DFT results

LAK on r2SCAN geometries gives an O atom (bonded to 2 In, 1 Ga and 1 Zn; 3.69 Å from the defect) at an O vacancy (charge +2; the missing O was bonded to 3 In; nearest metals In at 1.9 Å, In at 2.3 Å, In at 2.3 Å, Ga at 3.0 Å and Ga at 3.5 Å) in InGaZnO4 (amorphous, quench rate = 3 K/ps) (remark: such values missed their lab check; a learned potential made the glass) a quadrupole coupling C_Q of ¹⁷O of 2.13 MHz. HSE06 on r2SCAN geometries predicts that an O atom (bonded to 3 Ga; 2.72 Å from the defect) at an O vacancy holding one H (charge +1; as H on metal; the missing O was bonded to 2 Ga and 2 Zn; nearest metals Ga at 1.8 Å, Zn at 2.1 Å, Ga at 2.4 Å, Zn at 2.6 Å and Ga at 3.4 Å) in a-GaZnO (Ga:Zn = 2:1) (remark: such values missed their lab check; a learned potential made the glass) has a quadrupole coupling C_Q of ¹⁷O of 5.91 MHz. r²SCAN predicts that an O atom (bonded to 3 Ga; 2.84 Å from the defect) at interstitial H (charge -1; as H on metal; nearest metals Ga at 1.6 Å, Ga at 2.4 Å, Ga at 2.6 Å, Ga at 2.9 Å and Ga at 2.9 Å) in Ga2O3 in the amorphous phase (remark: such values missed their lab check; a learned potential made the glass; the structure isn't a minimum in HSE06; usually not the lowest form at this charge) has a quadrupole coupling C_Q of ¹⁷O of -4.85 MHz and a field-gradient asymmetry η of 0.86. HSE06 on r2SCAN geometries gives an O atom (bonded to 2 Ga and 1 Zn at 1.84 to 1.97 Å) in a-In–Ga–Zn–O with cation ratio In:Ga:Zn = 2:1:1 (quenched, defect-free, sample ID 1) (remark: such values missed their lab check; a learned potential made the glass) a quadrupole coupling C_Q of ¹⁷O of 3.97 MHz. r2SCAN with semicore states gives an O atom (bonded to 4 Ga at 1.92 to 2.28 Å) in amorphous In-Ga oxide (In:Ga = 1:5) (defect-free, quenched sample 2) (remark: such values missed their lab check; a learned potential made the glass; the sign means little, as η is near 1) a quadrupole coupling C_Q of ¹⁷O of 1.64 MHz. HSE06 on r2SCAN geometries gives an O atom (bonded to 2 Ga and 1 Zn; 2.48 Å from the defect) at an O vacancy holding one H (charge -1; as H on metal; the missing O was bonded to 1 In and 3 Ga; nearest metals Ga at 1.8 Å, Ga at 2.2 Å, In at 2.2 Å, Ga at 2.4 Å and Ga at 3.0 Å) in amorphous In-Ga-Zn oxide (In:Ga:Zn = 1:3:2) (remark: such values missed their lab check; a learned potential made the glass; metals trap two of the electrons, and in HSE06 such forms are almost never as stable as charge +1; includes a lasting rearrangement of the glass; the sign means little, as η is near 1) a quadrupole coupling C_Q of ¹⁷O of 5.43 MHz. r²SCAN predicts that an O atom (bonded to 2 In, 1 Ga and 1 Zn; 2.62 Å from the defect) at an O vacancy holding one H (charge -1; as H on metal; the missing O was bonded to 3 In and 1 Zn; nearest metals In at 2.2 Å, In at 2.2 Å, Zn at 2.3 Å, In at 2.3 Å and Ga at 3.2 Å) in amorphous In-Ga-Zn oxide (In:Ga:Zn = 4:2:3) (remark: such values missed their lab check; a learned potential made the glass; it may ionize in a larger cell; metals trap two of the electrons, and in HSE06 such forms are almost never as stable as charge +1) has a quadrupole coupling C_Q of ¹⁷O of 1.53 MHz and a field-gradient asymmetry η of 0.78. r²SCAN gives an O atom (bonded to 2 In and 2 Zn; to 1 In, 1 Ga and 1 Zn without the defect; 2.91 Å from the defect) at interstitial H (charge -1; as a hydroxyl; nearest metals Zn at 2.3 Å, Zn at 2.4 Å, Ga at 2.5 Å, Ga at 2.6 Å and In at 2.6 Å) in a-In–Ga–Zn–O with cation ratio In:Ga:Zn = 3:1:1 (remark: such values missed their lab check; a learned potential made the glass; it may ionize in a larger cell; metals trap two of the electrons, and in HSE06 such forms are almost never as stable as charge +1) a quadrupole coupling C_Q of ¹⁷O of -3.31 MHz and a field-gradient asymmetry η of 0.84. r²SCAN gives an O atom (bonded to 2 In and 2 Zn; 3.77 Å from the defect) at interstitial H (charge -1; as H on metal; nearest metals Zn at 1.7 Å, In at 2.0 Å, In at 3.0 Å, Zn at 3.1 Å and In at 3.5 Å) in a-In–Ga–Zn–O with cation ratio In:Ga:Zn = 5:1:3 (remark: such values missed their lab check; a learned potential made the glass; usually not the lowest form at this charge) a quadrupole coupling C_Q of ¹⁷O of 1.98 MHz and a field-gradient asymmetry η of 0.29. r2SCAN with semicore states gives an O atom (bonded to 3 In and 1 Ga at 1.93 to 2.31 Å) in a-In–Ga–Zn–O with cation ratio In:Ga:Zn = 3:1:2 (quenched, defect-free, sample ID 5) (remark: such values missed their lab check; a learned potential made the glass) a quadrupole coupling C_Q of ¹⁷O of -2.60 MHz. HSE06 on r2SCAN geometries predicts that an O atom (bonded to 3 In; 3.63 Å from the defect) at an O vacancy holding one H (charge +1; as H on metal; the missing O was bonded to 3 In; nearest metals In at 1.9 Å, In at 2.3 Å, In at 2.4 Å, In at 3.4 Å and In at 4.0 Å) in amorphous In2O3 (remark: such values missed their lab check; a learned potential made the glass) has a quadrupole coupling C_Q of ¹⁷O of 4.20 MHz. r²SCAN gives an O atom (bonded to 4 Zn; 3.90 Å from the defect) at an O vacancy holding two H (charge +2; as one H on metal and a hydroxyl; the missing O was bonded to 3 In; nearest metals In at 2.1 Å, In at 2.2 Å, In at 2.9 Å, Zn at 3.5 Å and In at 3.6 Å) in a-InZnO (In:Zn = 1:5) (remark: such values missed their lab check; a learned potential made the glass) a quadrupole coupling C_Q of ¹⁷O of 2.02 MHz and a field-gradient asymmetry η of 0.68. HSE06 on r2SCAN geometries predicts that an O atom (bonded to 2 In and 1 Ga at 1.88 to 2.24 Å) in a-InGaO (In:Ga = 3:1) (quenched, defect-free, sample ID 3) (remark: such values missed their lab check; a learned potential made the glass) has a quadrupole coupling C_Q of ¹⁷O of 3.52 MHz. HSE06 on r2SCAN geometries predicts that an O atom (bonded to 2 Ga and 1 Zn; 2.78 Å from the defect) at interstitial H (charge +1; as a hydroxyl; nearest metals Ga at 2.4 Å, Zn at 2.5 Å, Ga at 3.2 Å, In at 3.3 Å and In at 3.6 Å) in amorphous In-Ga-Zn oxide (In:Ga:Zn = 1:1:2) (remark: such values missed their lab check; a learned potential made the glass) has a quadrupole coupling C_Q of ¹⁷O of -4.78 MHz. r2SCAN with semicore states predicts that an O atom (bonded to 4 In at 2.07 to 2.54 Å) in a-In–Ga–Zn–O with cation ratio In:Ga:Zn = 5:1:6 (quenched, defect-free, sample ID 1) (remark: such values missed their lab check; a learned potential made the glass) has a quadrupole coupling C_Q of ¹⁷O of 3.64 MHz. r²SCAN gives an O atom (bonded to 1 In and 2 Ga at 1.83 to 2.14 Å) in a-In–Ga–Zn–O with cation ratio In:Ga:Zn = 2:2:1 (quenched, defect-free, sample ID 7) (remark: such values missed their lab check; a learned potential made the glass; the sign means little, as η is near 1) a quadrupole coupling C_Q of ¹⁷O of -5.05 MHz and a field-gradient asymmetry η of 0.96. LAK on r2SCAN geometries predicts that an O atom (bonded to 2 In and 1 Zn; to 3 In and 1 Zn without the defect; 3.65 Å from the defect) at interstitial H (charge -1; as a hydroxyl; nearest metals Ga at 2.4 Å, In at 2.6 Å, In at 2.7 Å, In at 2.8 Å and In at 3.2 Å) in a-In–Ga–Zn–O with cation ratio In:Ga:Zn = 4:1:1 (remark: such values missed their lab check; a learned potential made the glass; metals trap two of the electrons, and in HSE06 such forms are almost never as stable as charge +1; includes a lasting rearrangement of the glass) has a quadrupole coupling C_Q of ¹⁷O of 2.53 MHz. HSE06 on r2SCAN geometries gives an O atom (bonded to 1 Ga and 3 Zn; 3.63 Å from the defect) at an O vacancy holding one H (charge -1; as H on metal; the missing O was bonded to 4 Zn; nearest metals Zn at 1.6 Å, Zn at 1.8 Å, Zn at 1.9 Å, Zn at 2.1 Å and Zn at 2.9 Å) in a-GaZnO (Ga:Zn = 1:2) (remark: such values missed their lab check; a learned potential made the glass; it may ionize in a larger cell; metals trap two of the electrons, and in HSE06 such forms are almost never as stable as charge +1) a quadrupole coupling C_Q of ¹⁷O of 1.93 MHz. LAK on r2SCAN geometries gives an O atom (bonded to 3 In and 1 Zn at 2.00 to 2.41 Å) in amorphous In-Ga-Zn oxide (In:Ga:Zn = 10:1:1) (defect-free, quenched sample 3) (remark: such values missed their lab check; a learned potential made the glass; the sign means little, as η is near 1) a quadrupole coupling C_Q of ¹⁷O of -1.26 MHz. HSE06 on r2SCAN geometries predicts that an O atom (bonded to 1 Ga and 2 Zn; 2.93 Å from the defect) at interstitial H (charge -1; as a hydroxyl; nearest metals Ga at 2.4 Å, Zn at 2.5 Å, Zn at 2.5 Å, Zn at 2.6 Å and Zn at 3.0 Å) in a-GaZnO (Ga:Zn = 1:5) (remark: such values missed their lab check; a learned potential made the glass; it may ionize in a larger cell; metals trap two of the electrons, and in HSE06 such forms are almost never as stable as charge +1; includes a lasting rearrangement of the glass) has a quadrupole coupling C_Q of ¹⁷O of 4.08 MHz. r2SCAN with semicore states predicts that an O atom (bonded to 2 In and 1 Ga at 1.81 to 2.11 Å) in a-In–Ga–Zn–O with cation ratio In:Ga:Zn = 1:2:1 (quenched, defect-free, sample ID 4) (remark: such values missed their lab check; a learned potential made the glass) has a quadrupole coupling C_Q of ¹⁷O of 4.53 MHz. LAK on r2SCAN geometries gives an O atom (bonded to 3 Ga at 1.90 to 1.96 Å) in a-InGaO (In:Ga = 1:1) (quenched, defect-free, sample ID 2) (remark: such values missed their lab check; a learned potential made the glass) a quadrupole coupling C_Q of ¹⁷O of 3.96 MHz. LAK on r2SCAN geometries gives an O atom (bonded to 4 In; 3.86 Å from the defect) at an O vacancy holding one H (charge +1; as H on metal; the missing O was bonded to 2 In and 2 Ga; nearest metals In at 2.0 Å, Ga at 2.3 Å, In at 2.3 Å, Ga at 2.4 Å and In at 2.9 Å) in a-In–Ga–Zn–O with cation ratio In:Ga:Zn = 3:2:1 (remark: such values missed their lab check; a learned potential made the glass) a quadrupole coupling C_Q of ¹⁷O of 2.22 MHz. r2SCAN with semicore states gives an O atom (bonded to 1 In, 1 Ga and 1 Zn at 1.80 to 2.10 Å) in amorphous In-Ga-Zn oxide (In:Ga:Zn = 1:1:4) (defect-free, quenched sample 3) (remark: such values missed their lab check; a learned potential made the glass) a quadrupole coupling C_Q of ¹⁷O of 5.19 MHz.